Computed values

## TaNbO2I4 (space group No. 8)
MACE-MPA-0+D3(BJ) (machine-learned potential) results
remark: doubtful: the cell and its end members may not have kept one structure
ΔE_mix vs. C2/m TaOI2 and C2/m NbOI2: 0.752 meV per atom